Calculated properties

With PBEsol on HSE06 geometries, we obtain for Zr on Al's site next to a vacancy of Al in wurtzite AlN in P63mc (charge -1, spin 1/2, about C1 symmetry, nucleus: Al with 4 N at 1.86 to 1.89 Å, 1.89 Å from the atom with the most spin) (remark: the sign means little, as η is near 1) an aluminum-27 nuclear quadrupole coupling eQV_zz/h of -4.03 MHz.
Calculations on La on Al's site next to La on Al's site in alpha-Al2O3 in R-3c (charge -1, spin 1/2, about C1 symmetry, nucleus: Al with 6 O at 1.81 to 1.99 Å, 3.86 Å from the atom with the most spin) with DD-PBE0 on HSE06 geometries yield an aluminum-27 nuclear quadrupole coupling eQV_zz/h of -5.57 MHz and a spin-up minus spin-down electron count in the atom's Voronoi cell of 0.009 electrons.